First-principles data

At the HISS level, an O vacancy with added NH near the interface of amorphous Al2O3 on amorphous SiO2 (at a depth of 0.6 Å in amorphous Al2O3 from interface 1) (remark: one site in one model; a lower structure may be missing; not checked against measurements) shows a binding energy of NH at the defect relative to a free NH radical (positive if bound), same charge +2 before and after of 1.91 eV, a NH binding energy E_b (free-radical reference, E_F at the a-Al2O3 VBM, positive = bound) of 1.91 eV and an energy gained on binding a free NH radical with the Fermi energy at midgap in amorphous Al2O3 of 5.90 eV. According to LAK ΔSCF on r2SCAN geometries, a hydroxyl's O at interstitial H (charge +1) in amorphous In-Ga-Zn oxide (In:Ga:Zn = 1:4:1) (remark: a learned potential made the glass; some sites include a lasting rearrangement of the glass) has a site-to-site variation (1σ) in the O 1s core-level shift across 32 sites of 0.37 eV. At the PBE0-D3(BJ)/SMD//B3LYP-D4 with 12 explicit outer waters level, the ionization equilibrium [Hg(C2H3O2)(H2O)3]⁺ ⇌ H⁺ + [Hg(C2H3O2)(OH)(H2O)2] in aqueous media (ligand, in any protonation state: acetate) (remark: the same calculation in ωB97M-V/SMD missed its lab check; the method's mean absolute error on like measurements is 2.2 log units; a structure keeps a stray imaginary mode) shows a pK_a at 25 °C of 0.7. According to PBEsol ΔSCF on r2SCAN+rVV10 geometries, an O atom (bonded to C, and to Si of the surface; accepting an H bond from O) of intact adsorbed butanal on NH2-, OH- and NH-terminated amorphous Si2N2O (1.7, 3.4 and 3.4 per nm², respectively) (areal coverage of 0.85 per square nanometer) (remark: its lab check passed, but had no case like this; one small patch, and a learned potential made the glass; the surface is metastable, as it has a lower form) has an O 1s core-level binding energy (CLBE, from the surface's pre-adsorption vacuum level, aligned to one measured peak) of 536.97 eV and an O 1s binding energy shift relative to the substrate peak of 0.63 eV. At the r2SCAN meta-GGA level, the (Li_i–Ti_Hf) defect complex in m-HfO2 (total spin moment of 1 μB in the +2 charge state and 0 μB in the +1 charge state) (remark: the same atoms are lower as another defect; one charge would lose its carrier to a band; from an extrapolated curve; such values missed their lab check) shows a Franck–Condon shift d_FC in charge state +2, from the geometry of charge state +1 of 0.78 eV and an electron–phonon coupling strength (Huang–Rhys factor) in charge state +2, from the geometry of charge state +1 of 26. According to HSE06 on r2SCAN geometries, a Ga atom (bonded to 4 O; to 5 O without the defect; 2.05 Å from the defect) at an O vacancy (charge 0; the missing O was bonded to 3 Ga; nearest metals Ga at 1.6 Å, Ga at 1.8 Å, Ga at 2.1 Å, Ga at 3.1 Å and Ga at 3.3 Å) in amorphous Ga2O3 (remark: such values missed their lab check; a learned potential made the glass) has a gallium-71 quadrupolar coupling C_Q of 20.8 MHz. According to harmonic transition-state theory on RPBE//rev-vdW-DF2, the reaction HI* → H* + I* on Ru(0001) precovered with 2.9 PF3 per nm² (1.02 nm² cell) (remark: any barrier to entering the layer is left out; the saddle is mainly another motion than the bond's breaking) has a base-10 logarithm of the reaction probability per incident gas molecule at 300 °C, if not blocked by the layer of -1.6. At the optB88-vdW//rev-vdW-DF2 level, the reaction Ni(CH2CHCH2)(Cp)* + H* → Ni(CH2CHCH2)* + CpH* on Al-terminated NiAl(100) (remark: this method puts whole depositions too far uphill) shows a reaction energy at infinite separation of the adsorbed species of -1.12 eV.